phonons alone in PBEsol, at 300 K run on rhenium(VI) oxide (P6322) finished: electron MFP at 300 K = 16.7 nm
phonons alone in PBEsol, at 300 K run on LaRu2P2 (I4/mmm) finished: electron MFP at 300 K = 3.9 nm
phonons alone in PBEsol, at 300 K run on Y2ZnH2 (I4/mmm) finished: electron MFP at 300 K = 6.7 nm
phonons alone in PBEsol, at 300 K run on MgHf2N3 (P-3m1) finished: electron MFP at 300 K = 4.7 nm
phonons alone in PBEsol, at 300 K run on Sc3CoC4 (Immm) finished: electron MFP at 300 K = 5.2 nm
phonons alone in PBEsol, at 300 K run on AlB2-type hafnium diboride (P6/mmm) finished: electron MFP at 300 K = 48.4 nm
phonons alone in r²SCAN, at 300 K run on PaAs2 (P4/nmm) finished: electron MFP at 300 K = 6.2 nm
phonons alone in PBEsol, at 300 K run on SrPt3AlSi (P-6m2) finished: electron MFP at 300 K = 8.4 nm